{"compound": "In2Ga4Te5Se", "space_group": "Cm, No. 8", "system": "(010) biaxial strain, ε = +1.5%", "method": "HSE06+D3", "longest Se bond length in the first coordination shell [Å]": 2.664, "(010) out-of-plane strain [%]": -0.502}
{"compound": "Ag2CdSiSe2Te2", "space_group": "Fmm2, No. 42", "method": "HSE06", "longest Se bond length in the first coordination shell [Å]": 2.766}
{"compound": "Mg2ZnHgSe4", "space_group": "Cm, No. 8", "system": "uniaxial [100] strain of +2%", "method": "HSE06", "longest Se bond length in the first coordination shell [Å]": 2.685, "⟨ε_⊥⟩ [%]": -0.593}
{"compound": "TiSe3 (titanium triselenide)", "space_group": "Cmcm, No. 63", "method": "r²SCAN+D3(BJ)", "longest Se bond length in the first coordination shell [Å]": 2.991}
{"compound": "Mo2SSe3", "space_group": "Cm, No. 8", "system": "at a pressure of 0.5 GPa", "method": "r²SCAN+rVV10", "longest Se bond length in the first coordination shell [Å]": 2.639, "volumetric strain [%]": -1.574}
{"compound": "Sr5N2Se2", "space_group": "C2/m, No. 12", "system": "(001) biaxial strain, ε = -1.5%", "method": "HSE06", "longest Se bond length in the first coordination shell [Å]": 3.229, "(001) out-of-plane strain [%]": 1.099}
{"compound": "Ag2SnSbSe4", "space_group": "P2/m", "system": "-1.2% biaxial strain in the (001) plane", "method": "r2SCAN", "longest Se bond length in the first coordination shell [Å]": 2.885, "(001) out-of-plane strain [%]": 1.312}
{"compound": "Cu2GeSe3 (copper germanium selenide)", "space_group": "Cc, No. 9", "system": "uniaxial [100] strain of +1%", "method": "PBEsol", "longest Se bond length in the first coordination shell [Å]": 2.506, "⟨ε_⊥⟩ [%]": -0.301}